Simulation summary

According to CCSD(T)//ωB97X-D3(BJ), the electron-attachment-induced fragmentation of vapor-phase SbO2F into SbO2⁻ and neutral F (remark: not checked against measurements) has a thermodynamic threshold (T = 0 K) of 0.27 eV.

At the ωB97M-V//ωB97X-D3(BJ) level, the gas-phase dissociative ionization e⁻ + GaMe3(OH2) → GaMe2(OH2)⁺ + CH3 + 2 e⁻ (remark: not checked against measurements) shows a thermodynamic threshold (T = 0 K) of 8.35 eV.

At the r2SCAN-D4//ωB97X-D3(BJ) level, the electron-induced dipolar dissociation of gaseous RuH2Cl into Cl⁻ and rearranged RuH2⁺ (remark: not checked against measurements; a species has a lower, rearranged form) shows a thermodynamic threshold (T = 0 K) of 7.68 eV.

According to r2SCAN-D4//ωB97X-D3(BJ), the gas-phase dissociative electron attachment e⁻ + ZrCl3(SMe) → ZrCl2(SMe) + Cl⁻ (remark: not checked against measurements) has a thermodynamic threshold (T = 0 K) of 1.47 eV.

According to r2SCAN-D4//ωB97X-D3(BJ), the gas-phase dissociative electron attachment e⁻ + PtCp(OH) → PtCp + OH⁻ (remark: not checked against measurements) has a thermodynamic threshold (T = 0 K) of 2.17 eV.

At the CCSD(T)//ωB97X-D3(BJ) level, the gas-phase dissociative electron attachment e⁻ + BH3(NHMe2) → BH2(NHMe2) + H⁻ (remark: not checked against measurements) shows a thermodynamic threshold (T = 0 K) of 3.60 eV.

At the CCSD(T)//ωB97X-D3(BJ) level, the gas-phase dissociative electron attachment e⁻ + BCl2(NH2) → BCl2 + NH2⁻ (remark: not checked against measurements) shows a thermodynamic threshold (T = 0 K) of 5.03 eV.

At the B2GP-PLYP-D3(BJ)//ωB97X-D3(BJ) level, H⁻ formation from gaseous C3H6 by electron-induced ion-pair dissociation, leaving CH3CCH2⁺ (parent molecule: propene) (remark: not checked against measurements) shows a thermodynamic threshold (T = 0 K) of 11.46 eV.

At the ωB97M-V//ωB97X-D3(BJ) level, the gas-phase dissociative ionization e⁻ + SiCl3(OtBu) → SiCl3 + OtBu⁺ (rearranged) + 2 e⁻ (remark: not checked against measurements) shows a thermodynamic threshold (T = 0 K) of 10.97 eV.

At the PBE0-D3(BJ)//ωB97X-D3(BJ) level, the gas-phase dissociative electron attachment e⁻ + Sn(SH)2 → Sn(SH)⁻ + SH (remark: not checked against measurements) shows a thermodynamic threshold (T = 0 K) of 1.92 eV.

At the ωB97M-V//ωB97X-D3(BJ) level, the gas-phase dissociative electron attachment e⁻ + TiCl3(NH2) → TiCl3 + NH2⁻ (remark: not checked against measurements) shows a thermodynamic threshold (T = 0 K) of 2.53 eV.

At the B2GP-PLYP-D3(BJ)//ωB97X-D3(BJ) level, the gas-phase dissociative ionization e⁻ + Ir(CO)3 → Ir(CO)2⁺ + CO + 2 e⁻ (remark: not checked against measurements; a ground state's spin is unsure) shows a thermodynamic threshold (T = 0 K) of 10.04 eV.

At the PBE0-D3(BJ)//ωB97X-D3(BJ) level, the gas-phase reaction e + IrI → Ir⁺ + I + 2e (remark: not checked against measurements; includes a large, rough spin-orbit shift; a ground state's spin is unsure) shows a thermodynamic threshold (T = 0 K) of 11.46 eV.

According to B2GP-PLYP-D3(BJ)//ωB97X-D3(BJ), the gas-phase dissociative electron attachment e⁻ + SiF2(OtBu) → SiF(OtBu) + F⁻ (remark: not checked against measurements) has a thermodynamic threshold (T = 0 K) of 1.17 eV.

At the ωB97M-V//ωB97X-D3(BJ) level, the reaction WCl3(OH)(g) + e⁻ → WCl2(OH)(g) + Cl⁻(g) (remark: not checked against measurements) shows a thermodynamic threshold (T = 0 K) of 0.18 eV.

According to ωB97M-V//ωB97X-D3(BJ), I-atom loss on electron ionization of gaseous GeI3 (products: GeI2⁺ + I + 2 e⁻) (remark: not checked against measurements) has a thermodynamic threshold (T = 0 K) of 9.93 eV.

At the PBE0-D3(BJ)//ωB97X-D3(BJ) level, the gas-phase ion-pair formation e⁻ + Ir(iPr-amd) → Ir⁻ + iPr-amd⁺ (rearranged) + e⁻ (iPr-amd: N,N'-diisopropylacetamidinato) (remark: not checked against measurements) shows a thermodynamic threshold (T = 0 K) of 7.25 eV.

According to ωB97M-V//ωB97X-D3(BJ), the gas-phase dissociative ionization e⁻ + SOCl2 → SOCl⁺ + Cl + 2 e⁻ (remark: not checked against measurements) has a thermodynamic threshold (T = 0 K) of 11.67 eV.

According to B2GP-PLYP-D3(BJ)//ωB97X-D3(BJ), dissociative ionization of gaseous ZrHF into ZrF + H⁺ + 2 e⁻ by electron impact (remark: not checked against measurements; a ground state's spin is unsure; spin-contaminated) has a thermodynamic threshold (T = 0 K) of 16.48 eV.

At the CCSD(T)//ωB97X-D3(BJ) level, the gas-phase dissociative electron attachment e⁻ + LuMe3 → LuMe2 + CH3⁻ (remark: not checked against measurements) shows a thermodynamic threshold (T = 0 K) of 2.74 eV.

At the r2SCAN-D4//ωB97X-D3(BJ) level, the gas-phase dissociative electron attachment e⁻ + P(OH)3 → P(OH)2 + OH⁻ (remark: not checked against measurements) shows a thermodynamic threshold (T = 0 K) of 2.70 eV.

According to B2GP-PLYP-D3(BJ)//ωB97X-D3(BJ), the gas-phase dissociative electron attachment e⁻ + In(SiCl3)Cl2 → In(SiCl3)Cl + Cl⁻ (remark: not checked against measurements) has a thermodynamic threshold (T = 0 K) of 0.23 eV.

At the B2GP-PLYP-D3(BJ)//ωB97X-D3(BJ) level, the gas-phase dissociative electron attachment e⁻ + SH(NEtMe) → S(NEtMe) + H⁻ (remark: not checked against measurements) shows a thermodynamic threshold (T = 0 K) of 2.29 eV.

According to ωB97M-V//ωB97X-D3(BJ), the gas-phase dissociative electron attachment e⁻ + AlMe2(CH2SiMe3) → AlMe2⁻ + CH2SiMe3 (remark: not checked against measurements) has a thermodynamic threshold (T = 0 K) of 2.79 eV.